crystal, symmetry, system, functional, remark, result
AsP3Se6, "Cm, monoclinic", -, rev-vdW-DF2, doubtful: the cell and its end members may not have kept one structure, enthalpy of mixing ΔH_mix from the C2/m end members P2Se3 and As2Se3 4.714 meV per atom
TiSn2Pt2Se10, P3m1, "In substituting for Pt (site 1 of 2), 1 in 6", HSE06 hybrid DFT, -, calculated E_gap (HOMO-LUMO) 0.000 eV